First-principles data

Within finite-field PBEsol, those unreacted Si-H bonds that were held in place (4 per cell) around the step O-H* + Hf(NEtMe)4 → O-Hf(NEtMe)3* + HNEtMe on dimerized Si(100)-(2×1) slab with one Si–OH and one Si–H bond per dimer (all Si–OH on the same side of the row) (computational cell 1.2 nm² in area) (remark: not checked against measurements; each bond is taken as a local mode) is found to have a combined infrared band strength of their stretches prior to the step, for polarisation normal to the surface of 57 km/mol.